First-principles data

clean TiN(100), (1,3-cyclohexadiene)(p-cymene)ruthenium adsorbed on a full inhibitor layer of bis(dimethylamino)dimethylsilane (bound by SiMe2(NMe2)2 → SiC4H12N* + C2H6N*; 1.1 per nm²), 1.78 nm² cell, gas at 10 Pa / transition-state theory on rev-vdW-DF2//r²SCAN+rVV10 (remark: not checked against measurements; with estimated vibrations) / log10 θ_mol,eq (fractional, non-reactive) at 250 °C: -9.2
clean Ru(0001), RuO4 adsorbed on a full inhibitor layer of octylphosphonic acid (bound by OctPO3H2 → PC8H18O3* + ½ H2; 5.7 per nm²), 1.57 nm² cell, gas at 10 Pa / transition-state theory on rev-vdW-DF2//r²SCAN+rVV10 (remark: not checked against measurements; with estimated vibrations) / log10 θ_mol,eq (fractional, non-reactive) at 250 °C: -4.4